Computed values

Task: estimate the DFT (r2SCAN) result for Fe on Si's site in 3C-SiC [F-43m] (net spin 3 μB at charge +1 and 4 μB at charge 0) (remark: a lower electronic state was found).
Answer: ΔQ (+1/0) 0.73 amu^½ Å and max. atomic displacement, +1/0 0.06 Å

Q: What does DFT (r2SCAN) give for Se_O in baddeleyite (ZrO2) (on the O site with 3 Zr neighbours at a mean 2.09 Å, net spin 0 μB at charge +8 and 1 μB at charge +7) (remark: it has rearranged away from the named sites; one charge is never the lowest (negative U); an unsure charge correction)?
A: The ΔQ (+8/+7) is 4.93 amu^½ Å and the max. atomic displacement, +8/+7 is 0.53 Å.

Q: What does HISS give for the V_N-Hf_Si complex in β-Si3N4 (on the N site with 3 Si neighbours at a mean 1.73 Å, net spin 0 μB at charge -1 and 1 μB at charge -2, in a metastable form at charge -2)?
A: The ΔQ (-1/-2) is 1.47 amu^½ Å and the max. atomic displacement, -1/-2 is 0.09 Å.

Task: estimate the DFT (r2SCAN) result for Ni_i in corundum (Al2O3) (net spin 1 μB at charge +1 and 0 μB at charge 0).
Answer: ΔQ (+1/0) 6.67 amu^½ Å and max. atomic displacement, +1/0 0.79 Å

Q: What does DD-r2SCAN give for Zn_Ti in tetragonal SrTiO3 [I4/mcm, #140] (net spin 0 μB at charge 0 and 1 μB at charge -1) (remark: one charge is never the lowest (negative U); depends on the cell's size; may include a distortion of the host itself)?
A: The ΔQ (0/-1) is 5.27 amu^½ Å and the max. atomic displacement, 0/-1 is 0.93 Å.

Task: estimate the HISS result for Ga on Si's site next to Sn on Si's site in diamond cubic Si [Fd-3m] (net spin 1 μB at charge 0 and 0 μB at charge -1) (remark: the pair isn't bound at some charges).
Answer: ΔQ (0/-1) 1.51 amu^½ Å and max. atomic displacement, 0/-1 0.09 Å

Q: What does hybrid DFT (HSE06) give for an O vacancy near the interfaces of Hf0.5Zr0.5O2 over SiO2 on Si(001) (0.2 Å into the Si from interface 4, the lower (001) face of Si against SiO2, at a site bonded to 2 Si) (remark: one site in one model; one charge is only metastable; this method missed its lab check; includes rebonding)?
A: The ΔQ (0/-2) is 12.5 amu^½ Å.

Q: What does DFT (r2SCAN) give for La_Zr in zircon-type ZrSiO4 (net spin 2 μB at charge +1 and 1 μB at charge 0) (remark: less sure for a partly filled level; one charge would lose its carrier to a band; depends on the cell's size)?
A: The ΔQ (+1/0) is 0.35 amu^½ Å and the max. atomic displacement, +1/0 is 0.01 Å.

Q: What does HISS give for Cr_Si in Si2N2O [Cmc21, #36] (net spin 2 μB at charge 0 and 3 μB at charge -1)?
A: The ΔQ (0/-1) is 2.00 amu^½ Å and the max. atomic displacement, 0/-1 is 0.32 Å.

Q: What does hybrid DFT (HSE06) give for an interstitial O defect in the near-interface region of a SiO2/4H-SiC(11-20) stack (0.6 Å into the amorphous SiO2 from interface 1, bonded to 2 Si at charge +2, bonded to 2 Si at charge -2) (remark: one site in one model; its rebonding leaves an atom further out short of a bond; the defect moves or rebonds away from this site; not converged with the cell's size; its depth differs with its charge; this method missed its lab check; includes rebonding)?
A: The ΔQ (0/-2) is 23.0 amu^½ Å.

Q: What does HISS give for the Li_i-V_Ge complex in diamond-cubic Ge (net spin 2 μB at charge -1 and 1 μB at charge -2) (remark: the spin is unsure)?
A: The ΔQ (-1/-2) is 3.39 amu^½ Å and the max. atomic displacement, -1/-2 is 0.31 Å.

Q: What does DFT (r2SCAN) give for Se_O in β-Ga2O3 (on the O site with 3 Ga neighbours at a mean 1.91 Å, net spin 1 μB at charge +3 and 0 μB at charge +2) (remark: one charge is never the lowest (negative U))?
A: The ΔQ (+3/+2) is 3.51 amu^½ Å and the max. atomic displacement, +3/+2 is 0.27 Å.

Task: estimate the hybrid DFT (HSE06) result for an Al vacancy near the interface of Si3N4 on the polar faces of Al0.25Ga0.75N (1.4 Å into the Al0.25Ga0.75N from interface 2, the N face, (000-1), of Al0.25Ga0.75N against Si3N4, at a site bonded to 4 N) (remark: one site in one model; includes a wider rearrangement of the stack; this method missed its lab check; includes rebonding).
Answer: ΔQ (+1/-1) 7.3 amu^½ Å

Task: estimate the hybrid DFT (HSE06) result for Rh_Ga in zincblende GaP (net spin 2 μB at charge 0 and 3 μB at charge -1, in a metastable form at charge 0).
Answer: ΔQ (0/-1) 1.96 amu^½ Å and max. atomic displacement, 0/-1 0.12 Å

Q: What does DD-r2SCAN give for Bi_Y in cubic Y2O3 (on the Y site with 6 O neighbours at a mean 2.28 Å, net spin 1 μB at charge -1 and 0 μB at charge -2, in a metastable form at charge -1) (remark: one charge is never the lowest (negative U))?
A: The ΔQ (-1/-2) is 4.14 amu^½ Å and the max. atomic displacement, -1/-2 is 0.25 Å.

Task: estimate the HISS result for the Ge_Si-B_Si complex in alpha-quartz SiO2 (net spin 2 μB at charge +1 and 1 μB at charge 0, in a metastable form at charge 0).
Answer: ΔQ (+1/0) 4.85 amu^½ Å and max. atomic displacement, +1/0 0.70 Å